[PBEsol, at 300 K with vibrations] Hf2SnC MAX phase: vibrationally corrected PBEsol equilibrium volume at 300 K = 17.09 Å3/atom